Simulation summary

1. normal Al-O bond at the orthorhombic HfO2(100)/amorphous Al2O3 interface, 1.1 Å into the amorphous Al2O3 from interface 1, total charge 0, reaction: Al-O + H2 → Al-H + H-O: HISS (remark: one path at one site in one model; an end point may not be fully relaxed; may include a change elsewhere in the stack; not checked against measurements) EIS − E(site⁰) − E(H2, gas) 2.00 eV, FS energy referenced to the separated reactants, neutral site and gas-phase H2 2.19 eV
2. O vacancy near the Al2O3/cation-terminated In0.5Ga0.5As(001) interface, 2.0 Å into the amorphous Al2O3 from interface 1, the upper cation-terminated (001) face of In0.5Ga0.5As against Al2O3, total charge 0, reaction: the O vacancy + H2 → 2 H on its cations: r2SCAN+rVV10 (remark: one path at one site in one model; not checked against measurements) EIS − E(site⁰) − E(H2, gas) -0.11 eV, transition-state energy, ETS, with the bare neutral site and H2 in the gas phase as the energy zero 0.57 eV, FS energy referenced to the separated reactants, neutral site and gas-phase H2 -1.20 eV